DFT results

Task: estimate the rev-vdW-DF2 result for a SiH2I2 adsorbate on Si-terminated NiSi2(111) bearing 15.6 Ni atoms nm⁻² (in-plane cell area 1.15 nm²) (remark: an adsorbed state may be short-lived; it may split as it lands).
Answer: shortest bond from adsorbate I to surface Ni 2.59 Å, shortest bond from adsorbate Si to surface Ni 2.26 Å, shortest bond from adsorbate Si to surface Si 2.73 Å, shortest bond from adsorbate H to surface Ni 1.54 Å, longest I-Si bond length within the adsorbate 2.71 Å and longest Si-H bond length within the adsorbate 1.77 Å